Computed values

Calculations on orthorhombic Cd3MgTe4 in Amm2 with AMSET without the carriers' screening of phonons (r2SCAN's bands fitted to HSE06's, with spin-orbit coupling) yield a relative contribution of polar optical phonons to electron scattering in the pure crystal at 600 K of 96 %, a best-to-worst-axis S²σ ratio at 600 K from AMSET, at the electron concentration that maximizes the best-axis S²σ of 1.1, a maximum n-type power factor along the best axis at 600 K (AMSET) of 4.3 μW/(cm K²), an n-type electrical conductivity from AMSET at a carrier density of 10¹⁹ cm⁻³ and T = 600 K of 192 S/cm and an AMSET-calculated mobility at 600 K for an electron concentration of 10¹⁹ cm⁻³ of 120 cm²/Vs.